| crystal | functional | remark | shortest adatom–Rh bond length at the saddle point of the hop with the lowest activation energy [Å] | vertical distance above the clean surface's outermost atom at the saddle of the minimum-barrier hop [Å] | Bader charge at the saddle point of the lowest-barrier hop [e] | unsigned Hirshfeld spin moment of the adatom in the transition state for the easiest hop [μB] |
|---|---|---|---|---|---|---|
| isolated Cu_ad on Rh(111) with a 1/4 ML C adlayer | GGA-PBEsol | the added element's arrangement is assumed | 2.41 | 0.95 | 0.31 | 0.00 |